Computed values

Formula, Case, Functional, Remark, Stable charge across the gap of Si [e]
interstitial O near the Si(110)/SiO2 interface, "Δz = 1.2 Å into Si from interface 2, 2 Si bonded in the 0 state, 2 Si in the -2 state", hybrid DFT (HSE06), one site in one model; shallow levels aren't counted, 0.00